Computed values

VCr2Pt8(001) surface (Immm), t_film = 5.8 Å
functional: PBEsol+SOC
electronic density of states near the Fermi level (within about 0.2 eV): 0.895 states/eV per atom
largest on-site spin moment: 3.079 μ_B
maximum on-site orbital magnetic moment (absolute value): 0.034 μ_B

Sr4SbBr5 (C2/m), (010) surface, 9.2 Å film
functional: DFT-HSE06
calculated bandgap energy: 1.69 eV

V2WFe (Fm-3m), neutral iron-site vacancy (v_Fe), 32-atom supercell
functional: DFT-r2SCAN
mean radial displacement of the defect's first coordination shell (positive outward): -0.018 angstrom
maximum host-atom displacement: 0.018 angstrom

Sr4PdAu7Sn2Ge6 (I-42m)
functional: DFT-r2SCAN
electronic density of states near the Fermi level (within about 0.4 eV): 0.406 states/eV per atom
energy relative to the composition-weighted average of Sr2Pd4SnGe3 and Sr2Au4SnGe3 in their P-4m2 forms: -0.775 meV atom⁻¹

Zn7Al (Fm-3m), neutral zinc-site vacancy (VZn) (next to 12 Zn), 32-atom supercell
functional: DFT-r2SCAN
mean radial displacement of the defect's first coordination shell (positive outward): -0.050 angstrom
maximum host-atom displacement: 0.050 angstrom

MgTiZn6 (P4/mmm)
functional: DFT-r2SCAN
electronic density of states near the Fermi level (within about 0.4 eV): 0.504 states/eV per atom

SrMg2Sn4 (P-1), tin-site germanium (GeSn) (site 4 of 4), 1 in every 16 substituted
functional: DFT-HSE06
electronic density of states near the Fermi level (within about 0.4 eV): 0.314 states/eV per atom

Rb2Sc2Bi2Se (I4/mmm)
functional: DFT-HSE06
electronic density of states near the Fermi level (within about 0.4 eV): 0.181 states/eV per atom

Ga2Al4N3P3 (Cm), Fe substituting for Ga (4-fold site), 1 in 4
functional: DFT-PBEsol
remark: doubtful
ΔE_sub: 1.54 eV

iron distannide (Fmmm), iron-site lead (PbFe), 1 in every 12 substituted
functional: SOGGA
electronic density of states near the Fermi level (within about 0.4 eV): 0.670 states/eV per atom
spin polarization near EF: -3.34 %
total spin magnetic moment of the cell: 1.805 μ_B
largest on-site spin moment: 2.167 μ_B

CuIn2Se3Cl (Cm)
functional: SevenNet-l3i5 (machine-learned potential)
atomic volume: 28.8 Å³ per atom

Cu2MnSiSe4 (I-42m)
functional: PBEsol+U
largest on-site spin moment: 4.531 μ_B

Cs2CeI6 (P-3m1)
functional: DFT-r2SCAN
volumetric mass density: 4.494 g/cc
mean nearest-neighbour (NN) spacing: 3.274 angstrom
lattice constant a: 8.451 angstrom
unit cell dimension c: 6.974 angstrom
⟨dNN⟩ for I: 3.020 angstrom

WTi3O8 (Immm), neutral oxygen-site vacancy (VO) (site 1 of 3), 36-atom supercell
functional: DFT (LDA)
electronic density of states near the Fermi level (within about 0.4 eV): 0.577 states/eV per atom
spin polarization near EF: 1.63 %
total spin magnetic moment of the cell: 0.688 μ_B
largest on-site spin moment: 0.128 μ_B

AuAgCu2(110) surface (Pmmm), t_film = 4.4 Å
functional: DFT-r2SCAN
specific surface energy: 1.12 J/m2

MgCuP(11-20) surface (P6_3mc), t_film = 7.9 Å
functional: DFT-HSE06
mean nearest-neighbour (NN) spacing: 2.389 angstrom
geometric slab thickness excluding atomic radii: 7.430 angstrom
shortest nearest-neighbor distance: 2.241 angstrom